## La4Bi3As (Cmmm)
r2SCAN+rVV10 results
mean atoms-in-molecules (AIM) basin volume for La: 24.7 Å^3
mean atoms-in-molecules (AIM) basin volume for Bi: 46.2 Å^3
mean atoms-in-molecules (AIM) basin volume for As: 39.4 Å^3

## NpB4 (P4/mbm)
DFT-r2SCAN results
mean atoms-in-molecules (AIM) basin volume for Np: 18.4 Å^3
mean atoms-in-molecules (AIM) basin volume for B: 8.3 Å^3

## Sr4Al5Si6 (Cmc21)
DFT-r2SCAN results
mean atoms-in-molecules (AIM) basin volume for Sr: 19.0 Å^3
mean atoms-in-molecules (AIM) basin volume for Al: 11.8 Å^3
mean atoms-in-molecules (AIM) basin volume for Si: 35.1 Å^3

## CaPt2Ga (R-3m)
DFT-r2SCAN results
mean atoms-in-molecules (AIM) basin volume for Ca: 13.2 Å^3
mean atoms-in-molecules (AIM) basin volume for Pt: 23.0 Å^3
mean atoms-in-molecules (AIM) basin volume for Ga: 13.3 Å^3

## YZn2Ge2 (Cmcm)
DFT-r2SCAN results
mean atoms-in-molecules (AIM) basin volume for Y: 15.5 Å^3
mean atoms-in-molecules (AIM) basin volume for Zn: 14.7 Å^3
mean atoms-in-molecules (AIM) basin volume for Ge: 23.5 Å^3

## Ta3WSe8 (Cm)
r2SCAN+rVV10 results
mean atoms-in-molecules (AIM) basin volume for Ta: 13.6 Å^3
mean atoms-in-molecules (AIM) basin volume for W: 15.2 Å^3
mean atoms-in-molecules (AIM) basin volume for Se: 25.7 Å^3

## KBeAcF6 (P21/m)
DFT-r2SCAN results
mean atoms-in-molecules (AIM) basin volume for K: 20.1 Å^3
mean atoms-in-molecules (AIM) basin volume for Be: 1.3 Å^3
mean atoms-in-molecules (AIM) basin volume for Ac: 21.0 Å^3
mean atoms-in-molecules (AIM) basin volume for F: 15.9 Å^3

## molybdenum ditelluride (C2/m)
r2SCAN+rVV10 results
mean atoms-in-molecules (AIM) basin volume for Mo: 15.4 Å^3
mean atoms-in-molecules (AIM) basin volume for Te: 31.6 Å^3

## NaTlReF6 (P-31c)
DFT-r2SCAN results
mean atoms-in-molecules (AIM) basin volume for Na: 8.4 Å^3
mean atoms-in-molecules (AIM) basin volume for Tl: 32.5 Å^3
mean atoms-in-molecules (AIM) basin volume for Re: 11.8 Å^3
mean atoms-in-molecules (AIM) basin volume for F: 17.0 Å^3

## MnRh3 (Pm-3m)
DFT-r2SCAN results
mean atoms-in-molecules (AIM) basin volume for Mn: 9.8 Å^3
mean atoms-in-molecules (AIM) basin volume for Rh: 15.0 Å^3

## CsAgZrS3 (P21/m)
r2SCAN+rVV10 results
mean atoms-in-molecules (AIM) basin volume for Cs: 35.7 Å^3
mean atoms-in-molecules (AIM) basin volume for Ag: 18.5 Å^3
mean atoms-in-molecules (AIM) basin volume for Zr: 12.6 Å^3
mean atoms-in-molecules (AIM) basin volume for S: 28.7 Å^3

## RuIrO4 (Cmmm)
DFT-r2SCAN results
mean atoms-in-molecules (AIM) basin volume for Ru: 10.8 Å^3
mean atoms-in-molecules (AIM) basin volume for Ir: 12.0 Å^3
mean atoms-in-molecules (AIM) basin volume for O: 10.1 Å^3

## YMgRhPd (F-43m)
DFT-r2SCAN results
mean atoms-in-molecules (AIM) basin volume for Y: 13.9 Å^3
mean atoms-in-molecules (AIM) basin volume for Mg: 6.0 Å^3
mean atoms-in-molecules (AIM) basin volume for Rh: 27.1 Å^3
mean atoms-in-molecules (AIM) basin volume for Pd: 25.4 Å^3

## ScZr2Co9 (R-3m)
DFT-r2SCAN results
mean atoms-in-molecules (AIM) basin volume for Sc: 10.8 Å^3
mean atoms-in-molecules (AIM) basin volume for Zr: 13.7 Å^3
mean atoms-in-molecules (AIM) basin volume for Co: 13.6 Å^3

## thallium acetylacetonate (Iba2)
r2SCAN+rVV10 results
mean atoms-in-molecules (AIM) basin volume for Tl: 29.4 Å^3
mean atoms-in-molecules (AIM) basin volume for H: 6.2 Å^3
mean atoms-in-molecules (AIM) basin volume for C: 9.0 Å^3
mean atoms-in-molecules (AIM) basin volume for O: 15.3 Å^3

## SrRh4Ga6 (P-6m2)
DFT-r2SCAN results
mean atoms-in-molecules (AIM) basin volume for Sr: 17.4 Å^3
mean atoms-in-molecules (AIM) basin volume for Rh: 19.7 Å^3
mean atoms-in-molecules (AIM) basin volume for Ga: 14.5 Å^3